Simulation summary

With DFT (r2SCAN), we obtain for PdZr5 (space group P4/mmm, no. 123) a bulk modulus K of 104 GPa. Calculations on Cu2Li3O4 (space group C2/m, no. 12) with DFT (r2SCAN) (remark: metallic, and in good metals electrons carry most of the heat) yield a ratio of bulk modulus to shear modulus of 1.76, a longitudinal sound velocity of 5.64 km s⁻¹, a transverse speed of sound of 3.21 km s⁻¹, an average speed of sound of 3.57 km s⁻¹, a Debye temperature (ΘD) of 498 K and a κ_min of 1.5 W/(m K). Calculations on AgCrH6Rb2 (space group P-3m1, no. 164) with DFT (r2SCAN) yield a 4p orbital population per Rb atom (occupied states) of 6.0, a band center ε_4p − E_VBM of occupied Rb states of -10.77 eV, a 3d orbital population per Cr atom (occupied states) of 4.9, a band center ε_3d − E_VBM of occupied Cr states of -1.09 eV, a 4d orbital population per Ag atom (occupied states) of 9.9 and a band center ε_4d − E_VBM of occupied Ag states of -3.22 eV. Calculations on Ba2BiInTe5 (space group Cmc21, no. 36) with r2SCAN+rVV10 yield an elastic modulus c11 of 65.9 GPa, an elastic modulus c12 of 19.4 GPa, an elastic modulus c13 of 29.6 GPa, an elastic modulus c22 of 46.8 GPa, an elastic modulus c23 of 22.5 GPa and an elastic modulus c33 of 46.0 GPa.